TiO (20-1) (C2/m)/ZrSi2 (021) (Cmcm) junction by r²SCAN+rVV10 → work of separation 2.14 J/m², shortest distance across 2.44 Å, contact potential -1.97 eV
ZnSnP2 (110) (I-42d)/InP (110) (F-43m) junction by r²SCAN+rVV10 → work of separation 1.73 J/m², shortest distance across 2.36 Å, interface dipole 0.139 eV
TaSi2 (10-11) (P6422)/ZnAs (100) (Pbca) junction by r²SCAN+rVV10 (remark: this method failed a lab check: work of separation) → work of separation 1.52 J/m²
Fm-3m NdTe(100) on Fm-3m TiC(100) by r²SCAN+rVV10 → work of separation 1.18 J/m², shortest distance across 2.50 Å, contact potential -1.10 eV
Sr3Ti2O7 (001) (I4/mmm)/BN (100) (F-43m) junction by r²SCAN+rVV10 → work of separation 1.97 J/m², shortest distance across 1.40 Å, interface dipole -3.72 eV
P63/mmc Ta4AlC3(0001) on R-3m GeSb2Te4(0001) by r²SCAN+rVV10 (remark: this method failed a lab check: work of separation) → work of separation 1.68 J/m²
MgCN2 (11-20) (R-3m)/RbSmS2 (11-20) (R-3m) junction, coincidence cell 2 by r²SCAN+rVV10 → work of separation 0.790 J/m², shortest distance across 2.46 Å, interface dipole 0.436 eV
La4O4Se3 (110) (Amm2)/MoTe2 (0001) (P63/mmc) junction by r²SCAN+rVV10 → work of separation 0.391 J/m², shortest distance across 3.10 Å, interface dipole 0.232 eV